First-principles data

polar orthorhombic (Pca21) HfO2 with Y on 6.25% of the cation sites and Mo on 3.12% of the cation sites, stress-free, one quasi-random Hf29Y2MoO64 cell, uniform polarization reversal with the polar and spacer layers swapping roles by LDA (remark: the same calculation in r2SCAN+rVV10 missed its lab check; another path to the same state is lower; real films switch at far lower fields) → homogeneous-switching coercive field from the path's steepest slope, forward 18.3 MV/cm, intrinsic switching field from the maximum slope of the energy path, backward 18.8 MV/cm
CH$_3$CH(CH$_3$)OH* dissociation to CH$_3$CH(CH$_2$)OH* and H* on Rh(111) with 1.9 preadsorbed methylcyclopentadienyl groups per nm², supercell area of 1.57 nm² by RPBE//rev-vdW-DF2 (remark: any barrier to entering the layer is left out) → transition-state energy referenced to the vapor-phase reactant 1.50 eV
zinc-blende InP (space group F-43m), In on P's site, in its lowest form at each charge by DD-r2SCAN (remark: the spin is unsure) → minimum principal component of the elastic dipole tensor for q = 0 (positive = expansive) 5.8 eV, P$_2$ (q = 0), elastic dipole tensor eigenvalue with P$_1$ ≤ P$_2$ ≤ P$_3$ (positive for expansion) 7.1 eV, P$_1$ in the 0 charge state (elastic dipole principal values ordered P$_1$ ≥ P$_2$ ≥ P$_3$, positive for dilatation of the crystal) 11.8 eV
P-4m2 InAlP$_2$ doped with 3.4×10^20 cm^-3 Si on P sites (1.56% substitution), long-range-ordered alloy, regularly spaced neutral dopants, constrained to the pristine r2SCAN cell, no SO coupling by r2SCAN (remark: not checked against measurements; other states lie between the host-like edges) → calculated gap between occupied and unoccupied bands of the doped supercell at the sampled k-points 0.106 eV
monoclinic HfO$_2$ (space group P2$_1$/c), substitutional Si impurity at the Hf site complexed with a substitutional Si impurity at the Hf site, spin magnetic moments of 0 and 1 μB in charge states 0 and -1, respectively by DD-r2SCAN (remark: one charge is never the lowest (negative U); from an extrapolated curve; such values missed their lab check) → relaxation energy in charge state -1, from the equilibrium geometry of charge state 0 2.92 eV
non-crystalline In-Ga oxide of metal composition In:Ga = 1:1, In atom (with a share of the trapped electrons; neighbours O at 2.09, 2.22, 2.24 and 2.27 Å; nearest metal Ga at 2.66 Å; 2.82 Å from the defect) at an O vacancy holding one H (charge -1; as H on metal; the missing O was bonded to 1 In and 2 Ga; nearest metals Ga at 2.0 Å, Ga at 2.2 Å, In at 2.3 Å, In at 2.8 Å and In at 3.5 Å) by r2SCAN (remark: such values missed their lab check, which had only other elements; a learned potential made the glass; metals trap two of the electrons, and in HSE06 such forms are almost never as stable as charge +1; includes a lasting rearrangement of the glass) → ¹¹⁵In NMR quadrupolar coupling parameter C_Q -211 MHz, EFG tensor asymmetry 0.26
Mo(110) with no preadsorbed species, band of the Si-Cl stretch of Cl bonded to Si (mixed with the symmetric Mo-Si stretch of Si bonded to Cl and three Mo; one mode per cell) at the reacting site after the step SiH2Cl2 → SiH2Cl* + Cl*, 1.1 nm² surface cell by r2SCAN+rVV10 (remark: the product may have lower forms) → d$_{avg}$ of the bonds involved in the stretching mode 2.054 angstrom, longitudinal interatomic force constant (Cartesian IFC) of the bond 14.8 eV/Å², proportion of the band due to the named motion 76 %
ZnS (wurtzite), Ca content 4.17% of cation sites, 0 GPa, Zn$_{46}$Ca$_2$S$_{48}$ quasirandom supercell, single configuration, one polar domain by PBEsol (remark: not checked against measurements) → stiffness tensor element c$_{11}$ 118 GPa, stiffness tensor element c$_{12}$ 58 GPa, stiffness tensor element c$_{13}$ 49 GPa, stiffness tensor element c$_{33}$ 132 GPa, stiffness tensor element c$_{44}$ 26 GPa
m-ZrO$_2$, substitutional Ta impurity at the Zr site complexed with H at an interstitial site, charge -1, spin 1/2, about C1 symmetry, nucleus: Zr with 7 O at 2.07 to 2.26 Å, 3.53 Å from the atom with the most spin by DD-PBE0 on HSE06 geometries → N↑ − N↓ in the atom's Voronoi cell 0.010 electrons
SiO$_2$(101) (α-cristobalite, 4.9 single silanols/nm²), band of the Si-O stretch of OH bonded to Si (mixed with the motion of the slab's own bonds; bend of OH bonded to Si; the higher in wavenumber of 2 such; 8 modes per cell) at the reacting site before the step O-MoOCl3* + H → O-MoOCl2* + HCl (earlier: MoOCl4 binds at O-H and loses Cl as HCl), 1.6 nm² surface cell by rev-vdW-DF2 (remark: not checked against measurements) → IR intensity per cell with the field normal to the surface 750 km/mol
reaction Ta((CH3)3CN)(N(CH3)2)3(NH3)* → Ta((CH3)3CN)(N(CH3)2)3(NH2)* + H* on N-terminated ε-TaN(10-11) by harmonic transition-state theory on r2SCAN+rVV10//rev-vdW-DF2 (remark: the same calculation in rev-vdW-DF2 missed its lab check on barriers; a pose with a barely broken bond is lower; further bonds break past the saddle) → log10(k$_f$/s⁻¹) at 200 °C 10.6, log10(k$_f$/s⁻¹) at 300 °C 11.1, log10(k$_f$/s⁻¹) at 400 °C 11.4
wurtzite AlN (space group P6$_3$mc), substitutional Hf impurity at the Al site complexed with a substitutional Zr impurity at the Al site, charge state 0, S = 1, approximately Cs symmetry by PBEsol on HSE06 geometries (remark: the ground state is unsure) → total spin-up minus spin-down population of the Al atoms 0.31 electrons, total spin-up minus spin-down population of the Hf atoms 0.45 electrons, total spin-up minus spin-down population of the N atoms 0.53 electrons, total spin-up minus spin-down population of the Zr atoms 0.71 electrons
reaction Ru(C6H6)(chd)* + O* → Ru(cyclo[CH2CHCHCHCHCH])(C6H6)* + OH* on Ru(10-15) precovered with 5.9 O per nm², 1.69 nm² cell, chd: 1,3-cyclohexadiene by harmonic transition-state theory on RPBE//rev-vdW-DF2 (remark: the layer rearranges into a higher form than its reference, and a lower one may exist; an adsorbate's ring lies on the surface, and has nearly left its metal; the barrier may be far too high, as the path may not begin at the reactant's lowest pose; the search may have missed a lower arrangement of the layer; may be too fast, as any rise to the separated fragments isn't counted) → 200 °C forward rate constant per site at unit coverages, log10(k/s⁻¹) -5.9, 300 °C forward rate constant per site at unit coverages, log10(k/s⁻¹) -2.5, 400 °C forward rate constant per site at unit coverages, log10(k/s⁻¹) -0.2
an As vacancy near the interface of Al2O3 on In-terminated InAs(001), 8.2 Å into the InAs from interface 2, the lower cation-terminated (001) face of InAs against Al2O3, at a site bonded to 4 In by HSE06 (remark: one site in one model) → net spin moment, q = -1 0.00 Bohr magnetons, shortest distance between In atoms on opposite sides of the vacancy, charge state -1 3.07 angstrom
Al(CH$_3$)$_2$F adsorbate on Ni$_2$Al$_3$(10-11), Al-terminated by optB88-vdW//rev-vdW-DF2 (remark: the same calculation in rev-vdW-DF2 missed its lab check on binding energies) → free energy of adsorption with harmonic vibrational contributions at 200 °C and 10 Pa -0.53 eV, free energy of adsorption with harmonic vibrational contributions at 300 °C and 10 Pa -0.27 eV, free energy of adsorption with harmonic vibrational contributions at 400 °C and 10 Pa -0.01 eV
SiH$_3$N(CH$_3$)$_2$ adsorbed on the PF$_3$-precovered (4.3 nm⁻²), Co/Si-terminated CoSi(100) surface, supercell area of 1.17 nm² by r2SCAN+rVV10//rev-vdW-DF2 (remark: the same calculation in rev-vdW-DF2 missed its lab check on clean surfaces; an adsorbed state may be short-lived; the slab's lower magnetic state isn't used) → binding energy to the surface (negative if bound) -1.40 eV
In-Ga-Zn oxide (amorphous, 1:3:2 metal atomic ratio), O atom (bonded to 2 Ga and 1 Zn at 1.85 to 1.92 Å), pristine, quenched model 8 by LAK on r2SCAN geometries (remark: such values missed their lab check; a learned potential made the glass) → ¹⁷O quadrupolar coupling constant C_Q 5.28 MHz
Si$_2$N$_2$O, N primary knock-on atom (PKA), sinoite lattice with c < b < a, 3-fold Si-coordinated site, cell size 200 atoms, temperature 0 K, [0.24 -0.08 -1] knock-on, 35° off the vector to a bonded neighbour, Si atom 1.4 Å ahead with a lateral offset of 1.0 Å by r2SCAN molecular dynamics → maximum kinetic energy of any atom other than the PKA at a recoil energy of 11.9 eV 2.2 eV, maximum kinetic energy of any atom other than the PKA at a recoil energy of 14.3 eV 2.5 eV, maximum kinetic energy of any atom other than the PKA at a recoil energy of 17.2 eV 3.0 eV, maximum kinetic energy of any atom other than the PKA at a recoil energy of 18.8 eV 3.2 eV, maximum kinetic energy of any atom other than the PKA at a recoil energy of 20.6 eV 3.4 eV, maximum kinetic energy of any atom other than the PKA at a recoil energy of 22.6 eV 3.7 eV
a single Ni adatom on Co(0001) under 1.5% of biaxial compression by RPBE → nearest Co neighbor distance in the transition-state geometry of the most favorable hop 2.27 angstrom, height above the topmost atom of the clean surface at the saddle point of the lowest-barrier hop 1.82 angstrom, Bader partial charge at the lowest-barrier hop's transition state -0.02 e, abs(m$_s$) of the adatom from Hirshfeld partitioning, saddle point of the lowest-barrier hop 0.93 Bohr magnetons
Zr (space group P6$_3$/mmc), Re impurity by PBEsol on r2SCAN geometries (remark: the same calculation in r2SCAN missed its lab check on differences between solutes) → activation energy for vacancy-mediated diffusion at equilibrium, referenced to the most stable site 2.94 eV
reaction Ir(cod)(Cp)* + O* → Ir(cyclo[CCHCHCHCH])(cod)* + OH* on Ir(111) precovered with 7.4 O per nm², 1.61 nm² cell, cod: 1,5-cyclooctadiene by optB88-vdW//rev-vdW-DF2 (remark: the same calculation in rev-vdW-DF2 missed its lab check on clean surfaces' barriers; a lower path, on which other bonds change too, may exist; the clean surface's cell may differ in width; the clean surface's value is doubtful) → ΔE$_a$,app (covered − clean), with gas-phase reference states 0.40 eV
anatase TiO$_2$(001) hydroxylated to 4.7 terminal OH groups/nm², O atom (in Br2HOTi; bonded to H and Ti, and to Ti of the surface) of the adsorbed product of the step O-TiBr3* + H2O → O-TiBr2(OH)* + HBr (earlier: TiBr4 binds at O-H and loses Br as HBr), at a coverage of 0.78/nm² by r2SCAN ΔSCF on r2SCAN+rVV10 geometries (remark: its lab check passed, but had no case like this; the real surface's full reconstruction is left out; the product may have lower forms) → BE(O 1s) relative to E$_{vac}$ of the surface prior to adsorption (single-line experimental calibration) 537.29 eV, E$_B$(O 1s) − E$_B$(substrate O 1s) 1.64 eV, O 1s core-level shift excluding final-state screening, relative to the same line of the substrate 0.35 eV, core-hole screening contribution to the O 1s BE shift relative to the substrate signal 1.29 eV
saddle point on the gas-phase oxygen-transfer path from RhCl(PF3)2 + N2O to RhOCl(PF3)2 + N2, S = 1 pathway by ωB97X-D3(BJ) → N-O distance (breaking bond) 1.24 angstrom, MBO of the breaking N–O bond 1.31, incipient Rh–O bond distance 2.21 angstrom, Mayer bond order (MBO) of the Rh–O bond being formed 0.33
the aqueous cleavage of the Si-O bond of Si(OSiH3)(OH)F-OSiH3 (a cluster model of SiO2) by HF2⁻ with NH4⁺, 3 further explicit waters, etchant at 1 mol/L, its parts already together, associative path by r2SCAN-D4/SMD//B3LYP-D4 (remark: this method missed its lab check) → Gibbs free energy of activation ΔG‡ at 25 °C for the greatest climb from the reactants or any previously reached minimum 35.6 kJ mol⁻¹, lg(k/s⁻¹) per bond from Eyring theory at 25 °C and c(preassociated etchant) = 1 mol/L 6.6